Computed values

Q: What does DFT-r2SCAN give for Li2Be(CO3)2 (P1)?
A: The ρ_calc is 2.32 g cm⁻³ and the E_coh is 5.55 eV atom⁻¹.

Task: estimate the r2SCAN+U result for hexagonal KVCl3 (P6_3/mmc, no. 194).
Answer: net magnetic moment μ 0.0 μ_B/atom

Task: estimate the DFT-PBE result for Pt8Pb (I4/mmm).
Answer: average volume per atom 16 Å^3/atom

Q: What does DFT-PBE give for ZrWSi (I4/mmm)?
A: The net magnetic moment μ is 0.0 μ_B/atom.

Task: estimate the DFT-r2SCAN result for SrRh2Ge2 (I4/mmm).
Answer: formation energy from the elements -0.8 eV atom⁻¹

Task: estimate the DFT-HSE06 result for TlCuSe (P4/nmm).
Answer: calculated direct band gap 1.57 eV, ρ_calc 7.92 g cm⁻³ and ΔE vs. competing phases 6 meV atom⁻¹

Q: What does r2SCAN+rVV10 give for monoclinic Tl2Pt3Se4 (P2/m, no. 10)?
A: The average volume per atom is 23 Å^3/atom.

Q: What does DFT-r2SCAN give for Eu4Bi2O (I4/mmm) (remark: the magnetic order is undecided)?
A: The maximum magnetic moment on an individual atom is 6.84 μB, the magnetisation μ_0M is 1.58 T, the absolute spin polarisation at the Fermi level is 100 % and the E(lowest non-FM order) − E(FM) is 2 meV per magnetic atom.

Q: What does DFT-HSE06 give for tetragonal NaRhF6 (I-4m2, no. 119)?
A: The calculated direct band gap is 2.29 eV and the ρ_calc is 3.16 g cm⁻³.

Q: What does DFT-r2SCAN give for trigonal LuCuSe2 (P3m1, no. 156)?
A: The electronic part of the relative permittivity at the r²SCAN level is 8.54.

Task: estimate the DFT-r2SCAN result for MnAl (P4/mmm) (no spin).
Answer: formation energy from the elements 0.2 eV atom⁻¹
In the lab, MnAl (phase not stated) shows a formation enthalpy of -43.4 kJ/mol.

Task: estimate the r2SCAN+rVV10 result for cubic TiBe13 (Fm-3c, no. 226).
Answer: formation energy from the elements -0.1 eV atom⁻¹

Q: What does DFT-r2SCAN give for cubic Fe2CoPd (Fm-3m, no. 225)?
A: The average volume per atom is 13 Å^3/atom.

Q: What does DFT-HSE06 give for monoclinic CrS?
A: The calculated direct band gap is 1.71 eV.

Task: estimate the DFT-PBE result for hexagonal BaPdO3 (P6_3/mmc, no. 194).
Answer: average volume per atom 15 Å^3/atom

Task: estimate the PBE+U linear response result for tetragonal RbCoCl3 (P4/mmm, no. 123) (transition: Néel).
Answer: Weiss constant θ from linear-response J_ij -333 K, magnon bandwidth from linear-response theory 56 meV and spin-wave speed c from linear-response exchange parameters 25.7 km/s

Q: What does DFT-PBE give for orthorhombic Li4Y3Mg2Si5 (Immm, no. 71)?
A: The average volume per atom is 19 Å^3/atom.

Task: estimate the DFT-r2SCAN result for monoclinic CuFe3O6 (Pc, no. 7).
Answer: net magnetic moment μ 0.0 μ_B/atom

Task: estimate the r2SCAN+rVV10 result for triclinic Pd2IBrCl2 (P1, no. 1).
Answer: net magnetic moment μ 0.0 μ_B/atom

Q: What does DFT-PBE give for MoPt2Si3 (Pmc21)?
A: The bulk modulus is 193 GPa.

Task: estimate the DFT-r2SCAN result for monoclinic CaZnSi2P4 (Pc, no. 7).
Answer: net magnetic moment μ 0.0 μ_B/atom

Task: estimate the r2SCAN+rVV10 result for orthorhombic PbBiO2Cl (Cmmm, no. 65).
Answer: net magnetic moment μ 0.0 μ_B/atom

Task: estimate the DFT-r2SCAN result for orthorhombic GeP2 (Pbam, no. 55).
Answer: average volume per atom 23 Å^3/atom

Task: estimate the r2SCAN+rVV10 result for spinel CdFe2O4.
Answer: ρ_calc 5.84 g cm⁻³, ΔE vs. competing phases 59 meV atom⁻¹ and E_coh 4.78 eV atom⁻¹
As measured, CdFe2O4 (Fd-3m) has a density of 5.76 g/cm³ (spinel, X-ray density).